First-principles data

wurtzite GaN, Ca-Fe pair (CaGa–FeGa), charge +1, spin 5/2, about Cs symmetry, nucleus: Ga with 4 N at 1.94 to 1.97 Å, 3.17 Å from the atom with the most spin, mean of 2 alike
functional: DD-PBE0 on HSE06 geometries
remark: the ground state is unsure
nuclear quadrupole coupling constant (NQCC) of gallium-69: 8.17 MHz
spin-up minus spin-down electron count in the atom's Voronoi cell: 0.009 electrons